DD-PBE0 on HSE06 geometries gives a Mo interstitial (Mo(i)) in sapphire (Al2O3) (charge +2, spin 1, about S6 symmetry) a total spin population on the Al atoms of 0.03 electrons, a total spin population on the Mo atoms of 1.55 electrons and a total spin population on the O atoms of 0.41 electrons.
DD-PBE0 on HSE06 geometries predicts that the complex formed by Y substituting for Al and a N interstitial (Y(Al)–N(i)) in wurtzite AlN (charge 0, spin 1/2, about Cs symmetry) has a total spin population on the Al atoms of 0.05 electrons, a total spin population on the N atoms of 0.90 electrons and a total spin population on the Y atoms of 0.05 electrons.